First-principles data

| Crystal | Space group | System | Theory | Result |
|---|---|---|---|---|
| tetragonal CaLa₄Te₅ | I4/m | P atom occupying a Te lattice site (next to 1 Ca and 5 La), 1 in 15 | PET-OMAD-S (machine-learned potential) | substitutional energy -0.3 eV |
| tetragonal ordered SrMg₀.₈Zn₀.₂ | P4/mmm | - | r²SCAN | calculated band gap 0.0 eV |
| rhombohedral Zr₂V₃Mn | R-3m | Nb atom occupying a Zr lattice site, 1 in 8 | HSEsol | near-Fermi-level density of states (DOS, window half-width ≈ 0.4 eV) 0.779 states/eV per atom |
| orthorhombic Nb₅Cr(010) | Cmmm | 6.7 Å film | r²SCAN | mean NN distance 2.664 Å; vertical distance between the film's topmost and bottommost nuclei 4.418 Å; minimum atomic pair distance r_min 2.588 Å |